DFT results

Y₂O₃, interstitial S diffusion, bixbyite, q = +2 / HSE06 (remark: this method missed its lab check) / three-dimensional diffusion barrier: 1.28 eV
CaF₂, interstitial B diffusion, fluorite-type, q = -1, unpaired electrons: 2 / RPA+ on HSE06's orbitals (remark: this method missed its lab check) / three-dimensional diffusion barrier: 0.91 eV
YOF (R-3m), Zn migration by the interstitial mechanism, rhombohedral, charge +2 / r²SCAN / ΔE_m for migration in the (0 0 1) plane: 2.62 eV / three-dimensional diffusion barrier (upper limit): 3.12 eV
HfO2, Fe migration by the interstitial mechanism, polar orthorhombic, charge +3, unpaired electrons: 1 / r²SCAN (remark: If the spin changes on the way, to 5 unpaired electrons, the barrier in r2SCAN could be as low as 2.20 eV; If the spin changes on the way, to 5 unpaired electrons, the barrier in HSE06 could be as low as 2.04 eV; If the spin changes on the way, to 3 unpaired electrons, the barrier in r2SCAN in the smaller cell could be as low as 2.30 eV; this method missed its lab check) / migration energy barrier in the [0 0 1] direction: 3.11 eV
ZnS (F-43m), Ni migration by the vacancy mechanism, zinc-blende, on Zn's site, paired with a vacancy of Zn, charge -2, unpaired electrons: 2 / r²SCAN / three-dimensional migration energy: 1.20 eV / peak energy of the highest guest-atom jump: 0.90 eV
GaAs, Zn–vacancy pair moving on the Ga sublattice, zinc-blende, q = -4 / r²SCAN (remark: The guest and the vacancy have formal charges of one sign, so they may repel, and be kept together only by the definition; this method missed its lab check) / three-dimensional diffusion barrier: 2.03 eV
BAs, interstitial Hf diffusion, zinc-blende, q = 0 / r²SCAN (remark: this method missed its lab check) / three-dimensional diffusion barrier: 2.35 eV
Sc2O3, N migration by the vacancy mechanism, bixbyite, on O's site, paired with a vacancy of O, charge -1 / RPA+ on HSE06's orbitals (remark: this method missed its lab check) / three-dimensional diffusion barrier: 3.07 eV
RbThSe₂F (P2₁/m), interstitial Rb diffusion, ion charge: 1, path: the easiest / r2SCAN+rVV10 on a learned potential's paths / migration barrier E_m: 0.19 eV
SiC, interstitial Pt diffusion, 4H, q = +2 / r²SCAN (remark: this method missed its lab check) / ΔE_m for migration in the (0 0 1) plane: 1.91 eV
GaSb (F4̄3m), interstitial Pt diffusion, zinc-blende, q = 0 / r²SCAN / three-dimensional migration energy: 0.54 eV
WSe2 (P63/mmc), Ag migration by the interstitial mechanism, bulk 2H, charge +1 / HSE06 / ΔE_m for migration in the (0 0 1) plane: 0.52 eV
Ta₅N₆ (P6₃/mcm), migration of the N vacancy, path: the easiest / r2SCAN on a learned potential's paths / migration barrier E_m: 4.09 eV
GaN, interstitial Au diffusion, wurtzite, q = +1 / RPA+ on r2SCAN's orbitals (remark: this method missed its lab check) / ΔE_m for migration in the (0 0 1) plane: 1.09 eV
InZr₂Te₄ (P2/m), migration of the Te vacancy, path: the easiest / r2SCAN+rVV10 on a learned potential's paths / migration barrier E_m: 1.09 eV
GeO₂ (P4₂/mnm), Y–vacancy pair moving on the Ge sublattice, rutile, q = -5 / r²SCAN (remark: The guest and the vacancy have formal charges of one sign, so they may repel, and be kept together only by the definition) / ΔE_m for migration in the (1 1 0) plane: 2.62 eV / peak energy of the highest guest-atom jump: 2.38 eV / three-dimensional diffusion barrier (upper limit): 2.91 eV